At the r²SCAN level, an isolated Mo solute atom in Zr₅Te₄ (I4/m) (remark: it replaces Zr; with a chemical potential of -0.33 eV for the replaced atom) shows an enthalpy of dissolution of the solute from its elemental form of 0.72 eV.

According to r²SCAN, a dilute P solute in TaSiAs (P4/nmm) (remark: it replaces As; with a chemical potential of -0.48 eV for the replaced atom) has an enthalpy of dissolution of the solute from its elemental form of -0.73 eV.

According to r²SCAN, an isolated P solute atom in ScMnSi₂ (Pbam) (remark: it replaces Si; with a chemical potential of -0.14 eV for the replaced atom) has an enthalpy of dissolution of the solute from its elemental form of -1.15 eV.

At the r²SCAN level, an isolated Mn solute atom in D03 Fe₃Co (remark: it replaces Co; with a chemical potential of -0.46 eV for the replaced atom) shows an enthalpy of dissolution of the solute from its elemental form of 0.44 eV.